First-principles data

At the r²SCAN level, Ba$_2$Sr$_3$InAl$_5$ [P-6m2] shows an orbital-resolved DOS at E$_F$ for Ba 5d (eV⁻¹ per Ba atom) of 0.64, an orbital-resolved DOS at E$_F$ for Sr 4d (eV⁻¹ per Sr atom) of 0.54, an orbital-resolved DOS at E$_F$ for In 5s (eV⁻¹ per In atom) of 0.011, an orbital-resolved DOS at E$_F$ for In 5p (eV⁻¹ per In atom) of 1.75 and an orbital-resolved DOS at E$_F$ for Al 3p (eV⁻¹ per Al atom) of 0.38.
According to r²SCAN, RhZnSn [P4/nmm] has an orbital-resolved DOS at E$_F$ for Rh 4d (eV⁻¹ per Rh atom) of 0.45, an orbital-resolved DOS at E$_F$ for Zn 3d (eV⁻¹ per Zn atom) of 0.009, an orbital-resolved DOS at E$_F$ for Sn 5s (eV⁻¹ per Sn atom) of 0.094 and an orbital-resolved DOS at E$_F$ for Sn 5p (eV⁻¹ per Sn atom) of 0.33.